Simulation summary

formula, space group, system, theory, remark, result
Ga2AsSb, Pmn21, "(100) surface, 10.4 Å film", HSE, -, electron affinity 3.9 eV
vacancy-ordered double perovskite Rb2PdBr6, Fm-3m, -, HSE, -, computed smallest direct gap 1.652 eV
Mo2WZrS8, P-6m2, "Se atom occupying a S lattice site (Se_{S}) (site 1 of 4), 1 in 24", r²SCAN+D3(BJ), -, lattice constant a 3.265 Å; lattice constant c 24.77 Å; mean distance from the doped site to its 3 nearest neighbours 2.539 Å; change in volume per atom 0.731 %
CoGeTe, Pbca, "neutral Te-site vacancy (V_{Te}), 24-atom cell", r²SCAN, -, mean outward shift of the defect site's first shell of neighbours 0.148 Å; largest shift of a host atom 0.220 Å
Ti4NbN5, Fmmm, -, r²SCAN, -, lattice constant c 21.38 Å; density 6.005 g/cm³; mean distance to the nearest neighbour 2.111 Å; mean distance from Nb to its 6 nearest neighbours 2.158 Å
TiLaO3, R-3c, "neutral He at an interstitial site (He_{i}), 30-atom cell", GGA-PBEsol, -, largest shift of a host atom 0.378 Å
La2CaAs2(100) slab, P4/mbm, 8.0 Å film, GGA-PBEsol, -, work function 3.1 eV
Au4Cu3In, C2/m, -, optB86b-vdW, -, density of states within about 0.4 eV of the Fermi level 0.310 states/eV per atom
GaIn2As2Sb(10-10) slab, P-3m1, 13.6 Å film, HSE, doubtful: it includes the strain energy of another functional's geometry, surface energy 0.6 J/m²
ZnRh9Mg2, P4/mmm, "Cu atom occupying a Rh lattice site (Cu_{Rh}) (site 1 of 4), 1 in 36", r²SCAN, -, lattice constant a 3.838 Å; lattice constant c 11.39 Å; mean distance from the doped site to its 12 nearest neighbours 2.660 Å; change in volume per atom -0.272 %
Ga2ScIn3N6, P1, -, HSE, -, computed band gap 2.0 eV
GdRbTe4, P4/nbm, "S atom occupying a Te lattice site (S_{Te}), 1 in 16", HISS, -, computed widest gap near the Fermi level 1.020 eV; computed gap between filled and empty levels 1.020 eV; net spin moment of the cell 28 μB; largest spin moment on one atom 7.095 μB
Sr2CN2F2, P-3m1, "(11-20) surface, 10.0 Å film", DFT-LDA, -, electron affinity 1.5 eV
TeSe5, C2, -, r²SCAN, doubtful: it includes the strain energy of another functional's geometry, formation energy 0.0 eV per atom
Sn2Cu4Sr(101) slab, I4/mcm, 5.6 Å film, GGA-PBEsol, -, work function 3.8 eV
GaPdCoTi, F-43m, -, PBEsol+DMFT, -, largest lasting moment of a d shell in the paramagnet 0.734 μB; largest instantaneous moment of a d shell 1.582 μB
Hg2CdSeTe2, I-4m2, "Bi atom occupying a Te lattice site (Bi_{Te}), 1 in 10", r²SCAN, doubtful, net spin moment of the cell 0.500 μB; largest spin moment on one atom 0.104 μB
Ti4AuGaC2, P-6m2, -, v2-sregTM, "doubtful: the average over energy may be far from the value at the Fermi level itself, and can even change the other way", density of states within about 0.4 eV of the Fermi level 0.569 states/eV per atom
Mo2Se3Te, C2/m, -, OFR2, doubtful, electron effective mass 0.59 electron masses
K2RbCsOI2, I4mm, -, DD-PBE0, -, computed widest gap near the Fermi level 3.999 eV; computed gap between filled and empty levels 3.999 eV
VAu3, P4/nmm, "(100) surface, 4.7 Å film", GGA-PBEsol, -, work function 4.7 eV
cubic antiperovskite ZnNi3N, -, "O atom occupying a N lattice site (O_{N}), 1 in 8", GGA-PBEsol, -, density of states within about 0.4 eV of the Fermi level 0.705 states/eV per atom
GaRuMg2, P63/mmc, -, PET-OMAD-S (machine-learned potential), without LO-TO splitting, highest zone-center phonon 307 cm⁻¹
SrIn2I4, C2/m, -, r²SCAN+D4, -, hole mass (harmonic mean over directions) 1.075 m_e
MgFe4Rh5, P4/mmm, -, r²SCAN, without LO-TO splitting, highest zone-center phonon 321 cm⁻¹
TiV2Si6, C222, -, r²SCAN+rVV10, -, density of states within about 0.4 eV of the Fermi level 0.348 states/eV per atom
AgAl, P4/mmm, "(100) surface, 12.8 Å film", rMS-RPBEl, -, work function 4.0 eV
ScBr2I, C2/m, "sheet, 1 layer", HISS, -, ionization energy 7.9 eV
TaFeSr2O6(010) slab, P21/c, 5.6 Å film, PBEsol+DMFT, not the ground state, largest lasting moment of a d shell in the paramagnet 4.658 μB; largest instantaneous moment of a d shell 4.691 μB
rutile IrO2, -, "Pt atom occupying an Ir lattice site (Pt_{Ir}), 1 in 8", r²SCAN, -, substitution energy 1.1 eV
CoPtNi4, Cmmm, -, PBEsol+DMFT, -, largest lasting moment of a d shell in the paramagnet 1.281 μB; largest instantaneous moment of a d shell 1.763 μB; mass enhancement of the quasiparticles 2.453
MgLa2CoC, P4/mmm, "Al substituting for Co, 1 in 6", r²SCAN, -, density of states within about 0.4 eV of the Fermi level 0.652 states/eV per atom